DFT results

Mn2 Re1 (P63/mmc) was studied in r2SCAN meta-GGA, where its mass density equals 13.12 g cm⁻³, its cohesion energy equals 4.62 eV/atom and its electronic density of states at the Fermi level N(E_F) equals 0.849 per eV per atom.
ScIr3Si7 (R-3c) was studied in r2SCAN meta-GGA, where its mass density equals 8.36 g cm⁻³, its energy above the lowest-energy combination of other phases equals -49 meV/atom, its cohesion energy equals 5.99 eV/atom and its electronic density of states at the Fermi level N(E_F) equals 0.04 per eV per atom. As measured, ScIr3Si7 (R-3c) has a density of 8.403 g/cm³ (from lattice constants, X-ray diffraction).